With RPBE, we obtain for interstitially dissolved oxygen at the asymmetric 70° boundary between (10 -6 -4 1) and (8 -6 -2 -9) facing planes in hcp ruthenium (position 115 in the MLIP stability order of 137 sites (most stable = 1), coverage of 0.99 solute atoms per nm²) (remark: not checked against measurements) a binding energy relative to the solute's most stable bulk Ru site, negative when bound of -0.23 eV.